DFT results

| Compound | Symmetry | Case | Functional | Remark | Electron affinity χ [eV] |
|---|---|---|---|---|---|
| KCuS | Pnma | (001) surface, 9.3 Å film | r2SCAN meta-GGA | - | 2.20 |
| (001) ordered Si0.5Sn0.5 surface | P4322, no. 95 | hydrogen-terminated film, 8.9 Å thick | r2SCAN meta-GGA | - | 3.60 |
| ordered W0.5Mo0.5S1.5Se0.5 | - | neutral S-on-W antisite in a sheet, 36-atom supercell | r2SCAN+SOC | doubtful | 5.05 |
| (11-20) ordered Mg0.4Zn0.6S0.6Te0.4 surface | R3m, no. 160 | 4.1 Å thick layer | r2SCAN meta-GGA | - | 2.72 |
| (010) CsHgBrI2 surface | P21/m, no. 11 | 10.1 Å thick layer | DFT-LDA | - | 4.14 |
| HfSSe | C2/m, no. 12 | sheet, layer count 5 | r2SCAN+D3(BJ) | - | 5.14 |
| (010) CaAl2O4 surface | P21/m, no. 11 | 7.5 Å thick layer | GGA-PBEsol | - | 1.48 |
| GaAlSe3 | - | sheet | HSE06 hybrid DFT | - | 3.78 |
| (010) ordered Sc0.25In0.5Ga0.25N surface | Cm, no. 8 | 6.4 Å thick layer | r2SCAN+D3(BJ)-ATM | - | 4.23 |
| CuGeAsS | R3m | (11-20) surface, 3.8 Å film | HSE12s | - | 4.04 |
| (010) Mg3Se2Te surface | Cc, no. 9 | 19.4 Å thick layer | DFT-LDA | - | 3.93 |
| KLiS | P63/mmc | (11-20) surface, 8.3 Å film | DFT-LDA | - | 2.14 |
| PbZrO3 | P21/c | (110) surface, 8.7 Å film | DFT-LDA | - | 3.18 |
| (010) BaN6 surface | P21/m, no. 11 | 6.5 Å thick layer | DFT-LDA | - | 1.60 |
| (001) CaSnF6 surface | Fm-3m, no. 225 | 8.4 Å thick layer | DFT-LDA | - | 4.64 |
| AuCuGa2O4 | P-6m2 | (11-20) surface, 7.5 Å film | GGA-PBEsol | - | 4.45 |
| (110) laurionite-type SrHOI surface | - | 9.2 Å thick layer | vdW-DF-cx | - | 1.81 |
| Cs2CuMnCl6 | I4/mmm | (100) surface, 10.8 Å film | HSE06 hybrid DFT | - | 5.81 |
| (100) CsNaTe surface | P4/nmm, no. 129 | 13.1 Å thick layer | MVS | - | 1.18 |
| (101) Cu2ZrF8 surface | I422, no. 97 | 9.4 Å thick layer | HSE06 hybrid DFT | - | 5.67 |
| ZrSnS2Se2 | Cm, no. 8 | sheet, layer count 2 | r2SCAN meta-GGA | doubtful | 6.30 |
| (11-20) SrZrPI surface | R3m, no. 160 | 8.1 Å thick layer | r2SCAN meta-GGA | - | 2.16 |
| (11-20) Si5C3 surface | P3m1, no. 156 | 6.3 Å thick layer | HSE03 | - | 4.66 |
| Mg2Cd3S3Te2 | R3m | (11-20) surface, 8.5 Å film | r2SCAN+D3(BJ) | - | 3.72 |